First-principles data

- Ir4MnSc [F-43m, No. 216]: rMS-RPBEl (remark: not the ground state) volume 16 Å³ per atom
- ordered Cs0.5Rb0.5NaCdO2 [C2, No. 5], +1.2% biaxial strain in the (001) plane: HSE06 calculated smallest direct gap 2.630 eV